Computed values

Compound	Space group	System	Functional	Result
Ta2S3	P21/m	(10-1) surface	r2SCAN	E_ads(O) from r2SCAN -0.25 eV; E_ads of OH (r2SCAN) -0.59 eV; r²SCAN adsorption energy difference ΔE_O − ΔE_OH 0.34 eV
ScWSi(101)	Pnma	-	r2SCAN	E_ads(O) from r2SCAN -3.31 eV
Ta₂Nb₂C₃(31-1)	C2/m	-	r2SCAN	E_ads(O) from r2SCAN -1.834 eV
WC-type MoC(10-10)	-	-	r2SCAN	E_ads(O) from r2SCAN -1.29 eV; E_ads(N) from r2SCAN -1.49 eV; r²SCAN adsorption energy difference ΔE_N* − ΔE_O* -0.201 eV
FeB(111)	Cmcm	-	r2SCAN	E_ads(O) from r2SCAN -0.74 eV; E_ads(N) from r2SCAN -0.47 eV; r²SCAN adsorption energy difference ΔE_N* − ΔE_O* 0.271 eV
Fe7Ge3	C2/m	(11-2) surface, slab: large	r2SCAN	E_ads(O) from r2SCAN -0.64 eV
Mn₅Fe(01-12)	P-3m1	slab: large	r2SCAN	E_ads(O) from r2SCAN -1.882 eV
HfNb2C2	R-3m	(0001) surface, slab: large	r2SCAN	E_ads(O) from r2SCAN -2.496 eV
LaAuBi₂	P4/nmm	-	r2SCAN	E_ads(O) from r2SCAN -0.872 eV; E_ads of OOH (r2SCAN) 2.25 eV; r²SCAN adsorption energy difference ΔE_O − ΔE_OOH -3.12 eV
BiPtSe	P213	(100) surface	r2SCAN	E_ads(O) from r2SCAN 1.699 eV; E_ads of OOH (r2SCAN) 3.76 eV; r²SCAN adsorption energy difference ΔE_O − ΔE_OOH -2.06 eV
Co₂B(211)	I4/mcm	-	r2SCAN	E_ads(O) from r2SCAN -0.589 eV
Nb₂Co₃Ga(11-20)	P6₃/mmc	slab: large	r2SCAN	E_ads(O) from r2SCAN -2.184 eV